First-principles data

Q: What does PET-MAD-S 1.6 (machine-learned potential) give for titanium(III) nitride (under uniaxial strain of -0.75% in the [111] direction)?
A: The lowest optical phonon frequency at Γ (imaginary shown as negative) is 535.3 cm^-1.

Q: What does r2SCAN give for tetragonal ordered Cd0.5Zn0.5Te (space group P-4m2) (under uniaxial strain of -1.5% in the [100] direction)?
A: The lowest optical phonon frequency at Γ (imaginary shown as negative) is 45.08 cm^-1.

Task: estimate the SevenNet-l3i5 (machine-learned potential) result for aluminium nitride ((0001) in-plane biaxial strain of -2.4%, no out-of-plane cell relaxation).
Answer: lowest optical phonon frequency at Γ (imaginary shown as negative) 229.2 cm^-1

Task: estimate the PET-OMat-S (machine-learned potential) result for rhombohedral Ti2Zr3Al (space group R32).
Answer: lowest optical phonon frequency at Γ (imaginary shown as negative) 85.71 cm^-1

Q: What does PBE give for rhombohedral AgAlSSe (space group R3m)?
A: The lowest optical phonon frequency at Γ (imaginary shown as negative) is 45.78 cm^-1.

Task: estimate the GFN1-xTB (tight binding) result for trigonal Ga2AlAs3 (space group P3m1) ((10-10) in-plane biaxial strain of -2.4%, no out-of-plane cell relaxation).
Answer: lowest optical phonon frequency at Γ (imaginary shown as negative) 38.28 cm^-1

Task: estimate the Stillinger-Weber (force field) result for tetragonal ordered Cd0.5Hg0.5S (space group P-4m2) ((001) in-plane biaxial strain of -2.25%, no out-of-plane cell relaxation).
Answer: lowest optical phonon frequency at Γ (imaginary shown as negative) 104.1 cm^-1

Task: estimate the LDA result for β-gallium monoselenide (at 0.5 gigapascals).
Answer: lowest optical phonon frequency at Γ (imaginary shown as negative) 21.59 cm^-1